Computed values

Crystal  Symmetry  Case  Method  Remark  Result
In₄PdSr  No. 63  r2SCAN structure, axes a < c < b  r2SCAN + SOC + Boltzmann transport with a constant mean free path  not checked against measurements  three-axis average of the transverse orbital MR at a field-mean free path product of 100 T nm 4.4 %; three-axis average of the transverse orbital MR at a field-mean free path product of 1000 T nm 87 %; longitudinal orbital MR (three-axis average, field × mean free path = 100 T nm) 1.4 %; longitudinal orbital MR (three-axis average, field × mean free path = 1000 T nm) 20 %
gaseous SiMeF3  -  name: trifluoro(methyl)silane  CCSD(T)//ωB97X-D3(BJ)  not checked against measurements  vertical ionization energy 13.26 eV; AIE 11.73 eV